DFT results

O4Pb2Ti (Pnma) by hybrid DFT (HSE06) → net magnetization 0.00 μB/atom
GaTe (R3m) by vdW-DF3-opt2 → net magnetization 0.00 μB/atom
Bi2HgO4 (C2/m) by DFT (r2SCAN) → net magnetization 0.00 μB/atom
AgAsHgO4 (Cmcm) by DFT (r2SCAN) → net magnetization 0.00 μB/atom
La2MnO2Se2 (Cmc21) by DFT (r2SCAN) → net magnetization 0.00 μB/atom
Zr6CN2 (P42/mnm) by DFT (r2SCAN) → net magnetization 0.00 μB/atom
AlCr3Mn2Se8 (R-3m) by DFT (r2SCAN) → net magnetization 1.36 μB/atom
Be2Co (I4/mmm) by DFT (r2SCAN) → net magnetization 0.00 μB/atom